Simulation summary

r2SCAN+rVV10 gives Ca2Sc2Sb2P (I4/mmm, tetragonal) a n(Sc 3d) per atom summed over filled states of 1.9, a centre of gravity of the occupied Sc 3d states with respect to the Fermi energy of -2.93 eV, a n(Sb 5s) per atom summed over filled states of 1.7, a centre of gravity of the occupied Sb 5s states with respect to the Fermi energy of -9.81 eV, a n(Sb 5p) per atom summed over filled states of 4.5 and a centre of gravity of the occupied Sb 5p states with respect to the Fermi energy of -2.93 eV. HSE06 + SOC gives Cd2Sn2SbAs3 (C2) a conduction-band effective mass of 0.02 m_e.